| compound | space group | theory | remark | mean electron mass [electron masses] |
|---|---|---|---|---|
| AgCdCO3H | P-6m2 | GGA-PBEsol | - | 0.36 |
| ScTlS2O8 | P-3m1 | BLYP | doubtful | 1.12 |